phosphorus on the indium site near the HfO2/InP(001) interface (In-terminated InP) (3.6 Å into the InP from interface 1, the upper cation-terminated (001) face of InP against HfO2, at a site bonded to 4 P) was studied in TASK (remark: one site in one model; includes a wider rearrangement of the stack; its depth differs with its charge; the same calculation in HSE06 missed its lab check), where its thermodynamic charge transition level ε(+2/0) referenced to the InP valence band maximum equals 1.14 eV.
DB_In (back bonds to 2 P + 1 O) near the Al2O3/InP interface on the In-terminated (001) face of InP (0.4 Å into the InP from interface 1, its upper cation-terminated (001) face against Al2O3) was studied in r2SCAN meta-GGA (remark: one site in one model; includes a wider rearrangement of the stack; the same calculation in HSE06 failed its lab check on Si and SiC), where its thermodynamic charge transition level ε(+1/0) referenced to the InP valence band maximum equals 0.99 eV.